We ran DFT (LDA) on hexagonal Ni5 Pd1(10-10) (#189) (slab thickness = 7.5 Å) (remark: doubtful: it includes the strain energy of another functional's geometry) and found that its surface energy is 3.1 J/m².

We ran DFT-PBEsol on antimony at the germanium position in tetragonal Al1 Fe1 Ge1 (#107) (1 of 9 replaced) and found that its density of states within about 0.4 eV of the Fermi level is 0.367 states/eV per atom, its spin polarisation near the Fermi level is 8.53 %, its net spin moment of the cell is 9.732 μB and its largest spin moment on one atom is 1.232 μB.

When aluminum at the platinum position in tetragonal Co1 Fe6 Pt1 (#139) (1 of 4 replaced) is calculated with PBEsol+DMFT, the largest lasting moment of a d shell in the paramagnet is 2.219 μB and the largest instantaneous moment of a d shell is 2.565 μB.

We ran DFT-r2SCAN on orthorhombic Mg2 O3 Sr1(010) (#71) (slab thickness = 6.2 Å) and found that its electron affinity is 1.5 eV.